First-principles data

FePt2Ni5 (space group Cmmm) / DFT-PBEsol / average DOS within approximately ±0.4 eV of the Fermi level 1.268 states/eV per atom / degree of spin polarisation around EF -39.81 % / maximum local spin moment 2.915 μB
RbCdIrCl6(11-20) (space group P312), film 13.0 angstroms in thickness / DFT (LDA) / electron affinity χ 5.42 eV
NaLiPo (space group P4/nmm), Sb atom occupying a Po lattice site, 1 out of 8 / DFT-PBEsol (remark: doubtful) / net spin magnetic moment per cell 0.330 μB / maximum local spin moment 0.103 μB
Cd6S5Se (space group R3) / r²SCANh / theoretical largest Eg near the Fermi energy 2.094 eV / theoretical energy gap between occupied and unoccupied states 2.094 eV
RbTlIn2Cl4 (space group P2/m), Cs atom occupying a Rb lattice site, 1 out of 4 / DFT-HSE06 / unit-cell edge length a 8.044 Å / unit-cell parameter b 4.645 Å / length of lattice vector c 8.072 Å / mean dopant–neighbour distance over the 6 closest atoms 3.468 Å / relative change in volume per atom 1.850 %
YWB4 (space group Pbam), (010) surface, 11.6 Å film / DFT-r2SCAN / theoretical energy band gap 0.00 eV
rhombohedral BiAlO3 (space group R3c), Nb atom occupying a Bi lattice site, 1 out of 8 / DD-PBE0 / theoretical largest Eg near the Fermi energy 2.427 eV / theoretical energy gap between occupied and unoccupied states 1.635 eV / net spin magnetic moment per cell 2 μB / maximum local spin moment 1.493 μB
HoFe3B2 (space group P6/mmm) / mBEEF / magnetic moment 1.40 Bohr magnetons per atom
Sc4C2SSe (space group P-6m2), N atom occupying a C lattice site, 1 out of 8 / DFT-r2SCAN / average DOS within approximately ±0.4 eV of the Fermi level 0.155 states/eV per atom
ScAgGa (space group Immm) / BEEF-vdW / theoretical energy band gap 0.00 eV
Ca2SnSiO6 (space group C2/m) / DFT-PBEsol / incompressibility 166 GPa
Sr5Ca2 (space group C2/m), La atom occupying a Ca lattice site, 1 out of 8 / DFT-r2SCAN / ΔE_sub 0.59 eV
TiVW (space group P4/nmm), (100) surface, 7.7 Å film / DFT-HSE06 (remark: doubtful: it includes the strain energy of another functional's geometry) / surface energy σ 2.59 J/m^2
CaTiF6 (calcium fluorotitanate) (space group C2/m), (100) facet, film 8.2 angstroms in thickness / DFT-HSE06 / ionisation energy 11.15 eV
Sr6Hg4Sn3Ge (space group C2) / PET-MAD-S 1.6 (machine-learned potential) / isotropic aggregate VS 1.786 km/s / ΘD (elastic) 186.2 K
LiC2HO2(110) (space group P-1), film 8.9 angstroms in thickness / DFT-HSE06 / ionisation energy 7.75 eV
TiPt6Ga (space group P4/mmm) / HISS / average DOS within approximately ±0.4 eV of the Fermi level 0.375 states/eV per atom
AuIn (space group P63/mmc), Hg atom occupying an In lattice site, 1 out of 16 / r²SCAN+SOC (remark: doubtful: it includes the strain energy of another functional's geometry) / ΔE_sub 0.54 eV
Ca2RuNiGe2 (space group P-4m2), Co atom occupying a Ru lattice site, 1 out of 4 / AM05 / average DOS within approximately ±0.4 eV of the Fermi level 0.688 states/eV per atom / degree of spin polarisation around EF -0.40 % / net spin magnetic moment per cell 1.408 μB / maximum local spin moment 0.895 μB
HfTaSi (space group I4/mmm) / MACE-MPA-0 (machine-learned potential) / elastic constant C44 97.81 GPa / Hill-averaged Poisson ratio 0.335
MoTi2Al3 (space group Pm) / DFT-PBEsol / mean atomic volume 15.4 Å³/atom
rock-salt hafnium(III) nitride, Zr atom occupying a Hf lattice site, 1 out of 27 / r²SCAN-L (remark: doubtful: it includes the strain energy of another functional's geometry) / ΔE_sub -0.08 eV
TiNbSi4(100) (space group C2/m), film 13.6 angstroms in thickness / DFT (LDA) / theoretical energy band gap 0.00 eV
HgZn2SSe2 (space group I-4m2), (100) surface, 4.0 Å film / DFT-HSE06 / surface energy σ 0.21 J/m^2